La2ZrIr4Ge3 (space group P-4m2), 193Ir Mössbauer spectrum; DFT (r2SCAN); average isomer shift relative to Ir metal: 0.38 mm/s
orthorhombic Nb12Bi3Sb (space group Pmmm), 121Sb Mössbauer parameters; DFT (r2SCAN); Sb Mössbauer shift δ (w.r.t. InSb): 3.29 mm/s; quadrupole coupling eQV_zz at the Sb site: 0.65 mm/s; Vzz(Sb): -1.49 ×10²¹ V/m²; electric field gradient asymmetry η at the antimony nucleus: 0.18
orthorhombic CeCuInS3 (space group Cmcm); DFT (r2SCAN); Cu–S nearest-neighbor distance: 2.29 Å; Ce–S nearest-neighbor distance: 2.73 Å; In–S nearest-neighbor distance: 3.22 Å
trigonal CsCaBiCl6 (space group P312); r2SCAN+rVV10 shifted to the HSE06 gap; long-wavelength refractive index: 1.74; ε∞: 3.02; refractive index at 589 nm: 1.78; Δn (long-wavelength limit): 0.012; Δn at 589 nm: 0.014; Abbe value: 25
tetragonal BaSrRhO4 (space group I4mm); DFT (r2SCAN); bulk modulus B: 128 GPa
monoclinic Sc6C2NS2 (space group C2/m); DFT (r2SCAN); Vzz(S): 0.49 ×10²¹ V/m²; electric field gradient asymmetry η at the sulfur nucleus: 0.28; S quadrupolar coupling constant CQ (absolute value): 0.816 MHz; highest ν_NQR(S): 0.413 MHz
orthorhombic Fe2Ni5Si (space group Pbam); hybrid DFT (HSE06); calculated Eg: 0.00 eV
K3PaNp2O9 (space group P-3m1); r2SCAN shifted to the HSE06 gap; lowest photon energy with direct absorption coefficient α_dir ≥ 1 μm⁻¹: 3.04 eV; calculated onset–gap separation (E_onset − E_gap): 0.11 eV; lowest photon energy with direct absorption coefficient α_dir ≥ 10 μm⁻¹: 4.97 eV; direct absorption coefficient at 589 nm: 0.00 per μm; η_max of an ideal 0.5 μm thick solar cell (direct transitions only): 3.6 %